monoclinic ZrO2 (P21/c), C on O's site next to Nb on Zr's site, charge -2, at a 4-fold site of O, C1 symmetry by RPBE at r²SCAN's lattice → C-Nb bond distance at the defect site 2.007 Å